DFT results

TPSS run on BaFeZnF6 [P312] (remark: doubtful: it includes the strain energy of another functional's geometry) finished: formation enthalpy = -2.71 eV atom⁻¹
DFT-PBEsol run on orthorhombic CdZn3Pt4Ba4 [Imm2] finished: DOS within ~0.4 eV of EF = 0.455 states/eV per atom, highest zone-center phonon frequency of the computed cell = 199.9 1/cm, alloy formation enthalpy from the P63/mmc parent compounds BaPtZn and BaPtCd = 4.577 meV per atom
vdW-DF3-opt2 run on trigonal TiCu2P2 [P-3m1] finished: DOS within ~0.2 eV of EF = 0.213 states/eV per atom
DFT-HSE06 run on orthorhombic TaCs3S2Po2 [Fmm2] finished: min. optical phonon freq. at Γ (imag. as negative) = 28.11 1/cm